| Formula | Space group | Case | Method | Result | experimental value |
|---|---|---|---|---|---|
| HfVS4 | - | sheet, +1.6% uniaxial strain in its plane, at right angles to a shortest lattice vector, other dimensions held | PBE | net magnetic moment μ 0.17 μB per atom | - |
| Zr4Al3 | No. 191 | -1.2% biaxial strain parallel to (0001) | r²SCAN | calculated band gap 0.00 eV | unstrained Zr4Al3 (P6/mmm): band gap = 0 eV (metallic, no gap) |
| TiPtS2Te2 | - | sheet | PBE | near-Fermi-level density of states (DOS, window half-width ≈ 0.2 eV) 0.360 states/eV per atom | - |
| CaMnFeP2 | No. 119 | +2% biaxial strain parallel to (001) | WC | near-Fermi-level density of states (DOS, window half-width ≈ 0.2 eV) 0.819 states/eV per atom; strain energy Es 10.36 meV/atom; mean in-plane stress σ∥ (positive = tensile) 5.843 GPa | - |
| FeNi7 | No. 65 | uniaxial ε_[001] = +2.4%, ε⊥ = 0 | PET-OMat-S (machine-learned potential) | strain energy Es 6.077 meV/atom; applied uniaxial stress (σ > 0 for tension) 7.178 GPa | - |
| Hg2GaAlS4 | No. 82 | - | PBE | atomic volume 25.0 A^3/atom | - |
| AlCoPtNi | No. 47 | - | PBE | E_f -0.47 eV atom⁻¹ | - |
| AgAuSSe | No. 160 | - | LAK | near-Fermi-level density of states (DOS, window half-width ≈ 0.2 eV) 0.809 states/eV per atom; mean carrier speed at the Fermi energy 4.585 10⁵ m/s | - |